Task: estimate the rev-vdW-DF2 result for NHS2F6 (space group P1).
Answer: volumetric mass density 2.17 g/cm³

Task: estimate the r²SCAN+U result for Fe5ZnO8 (space group Pmma, #51).
Answer: volumetric mass density 5.16 g/cm³ and energy above the convex hull of competing phases 8 meV/atom

Q: What does DFT-r2SCAN give for SnPtCe (space group Pnma, #62)?
A: The volumetric mass density is 10.75 g/cm³, the energy above the convex hull of competing phases is -88 meV/atom, the energy of cohesion is 5.42 eV per atom and the D(EF) is 0.78 per eV per atom.

Q: What does rev-vdW-DF2 give for LuOCl (space group P4/nmm, #129)?
A: The volumetric mass density is 7.84 g/cm³ and the energy above the convex hull of competing phases is 54 meV/atom.

Q: What does r²SCAN+rVV10 give for Mn2CdS4 (space group I41/amd, #141)?
A: The volumetric mass density is 4.18 g/cm³ and the energy of cohesion is 3.80 eV per atom.

Q: What does r²SCAN+rVV10 give for TcVCl6 (space group P31c, #159)?
A: The volumetric mass density is 3.45 g/cm³, the energy above the convex hull of competing phases is 22 meV/atom and the energy of cohesion is 3.79 eV per atom.

Task: estimate the r²SCAN+U result for Ni2La2Sr2O7 (space group C2/m, #12).
Answer: volumetric mass density 6.24 g/cm³ and energy above the convex hull of competing phases 33 meV/atom

Q: What does DFT-r2SCAN give for FeBaLiTe3 (space group Cmcm, #63)?
A: The volumetric mass density is 5.23 g/cm³, the energy above the convex hull of competing phases is 54 meV/atom and the energy of cohesion is 3.52 eV per atom.

Q: What does r²SCAN+U give for MoCrLaO6 (space group C2/c, #15)?
A: The volumetric mass density is 5.57 g/cm³.

Q: What does DFT-PBEsol give for Li2B2S5 (space group Cmcm, #63)?
A: The volumetric mass density is 1.88 g/cm³.

Task: estimate the DFT-r2SCAN result for GaZr (space group R-3m, #166).
Answer: volumetric mass density 7.23 g/cm³, energy above the convex hull of competing phases 143 meV/atom, energy of cohesion 4.85 eV per atom and D(EF) 0.37 per eV per atom

Q: What does DFT-r2SCAN give for NiTiAs (space group F-43m, #216)?
A: The volumetric mass density is 6.76 g/cm³, the energy above the convex hull of competing phases is 139 meV/atom, the energy of cohesion is 4.76 eV per atom and the D(EF) is 0.78 per eV per atom.

Measurements on Dy2S3 (monoclinic, P21/m) find a density of 6.08 g/cm³ (298 K).
Q: What does DFT-r2SCAN give for Dy2S3 (space group R-3c, #167)?
A: The volumetric mass density is 5.55 g/cm³ and the energy above the convex hull of competing phases is 21 meV/atom.

As measured, MoO5P (P4/n) has a density of 4.19 g/cm³ (single crystal, X-ray density, X-ray diffraction).
Task: estimate the r²SCAN+rVV10 result for MoO5P (space group P4/n, #85).
Answer: volumetric mass density 4.32 g/cm³, energy above the convex hull of competing phases -29 meV/atom and energy of cohesion 5.67 eV per atom

Q: What does r²SCAN+U give for V5GaO10 (space group P-1, #2)?
A: The volumetric mass density is 4.92 g/cm³ and the energy above the convex hull of competing phases is 11 meV/atom.

Task: estimate the r²SCAN+rVV10 result for LiMnVO4 (space group Imma).
Answer: volumetric mass density 4.10 g/cm³, energy above the convex hull of competing phases -8 meV/atom and energy of cohesion 5.53 eV per atom

Task: estimate the r²SCAN+U result for MnCo3O6 (space group R3, #146).
Answer: volumetric mass density 5.96 g/cm³ and energy above the convex hull of competing phases 86 meV/atom

Q: What does DFT-PBE give for Rh2OsLi (space group Imm2, #44)?
A: The volumetric mass density is 12.25 g/cm³, the energy above the convex hull of competing phases is 142 meV/atom, the energy of cohesion is 5.34 eV per atom and the D(EF) is 0.74 per eV per atom.

Q: What does r²SCAN+D4 give for C2H2NI (space group C2/m, #12)?
A: The volumetric mass density is 2.91 g/cm³ and the energy above the convex hull of competing phases is 293 meV/atom.

Q: What does r²SCAN+U give for Mn2CdSrO6 (space group C2221, #20)?
A: The volumetric mass density is 5.92 g/cm³ and the energy above the convex hull of competing phases is 55 meV/atom.

Task: estimate the r²SCAN+rVV10 result for NbRbTeO6 (space group Imma, #74).
Answer: volumetric mass density 4.93 g/cm³, energy above the convex hull of competing phases -104 meV/atom and energy of cohesion 5.13 eV per atom

Task: estimate the r²SCAN+U result for Fe2O4H (space group C2/m, #12).
Answer: volumetric mass density 4.63 g/cm³, energy above the convex hull of competing phases 116 meV/atom and D(EF) 0.21 per eV per atom

Task: estimate the DFT-PBEsol result for In2NaKTe4 (space group I422, #97).
Answer: volumetric mass density 5.26 g/cm³

Q: What does r²SCAN+rVV10 give for Be11C4N2 (space group P3m1)?
A: The volumetric mass density is 2.52 g/cm³, the energy above the convex hull of competing phases is 61 meV/atom and the energy of cohesion is 5.41 eV per atom.

Q: What does r²SCAN+rVV10 give for Ca3SnN (space group Pm-3m)?
A: The volumetric mass density is 3.64 g/cm³, the energy of cohesion is 3.97 eV per atom and the D(EF) is 0.60 per eV per atom.

Q: What does DFT-r2SCAN give for AlAuHf (space group F-43m, #216)?
A: The volumetric mass density is 10.95 g/cm³ and the energy of cohesion is 5.06 eV per atom.

Q: What does DFT-r2SCAN give for AlNi2Ce2 (space group P4/mbm, #127)?
A: The volumetric mass density is 7.36 g/cm³, the energy above the convex hull of competing phases is 61 meV/atom, the energy of cohesion is 4.59 eV per atom and the D(EF) is 1.31 per eV per atom.

Q: What does r²SCAN+U give for NbScFe2O6 (space group P1, #1)?
A: The volumetric mass density is 5.06 g/cm³ and the energy above the convex hull of competing phases is 22 meV/atom.

Q: What does DFT-r2SCAN give for RuScBa2O6 (space group P4/mmm, #123)?
A: The volumetric mass density is 6.31 g/cm³, the energy above the convex hull of competing phases is 108 meV/atom, the energy of cohesion is 5.81 eV per atom and the D(EF) is 0.08 per eV per atom.

Task: estimate the r²SCAN+rVV10 result for Rb5I3BrCl (space group R3m, #160).
Answer: volumetric mass density 3.49 g/cm³ and energy of cohesion 2.99 eV per atom

Task: estimate the DFT-PBE result for PbNiF6 (space group R-3).
Answer: volumetric mass density 4.90 g/cm³, energy above the convex hull of competing phases 1 meV/atom and energy of cohesion 3.68 eV per atom

Experiment gives PbSnS3 (Pnma) a density of 5.96 g/cm³ (orthorhombic).
Task: estimate the r²SCAN+rVV10 result for PbSnS3 (space group Pnma).
Answer: volumetric mass density 5.71 g/cm³ and energy of cohesion 3.72 eV per atom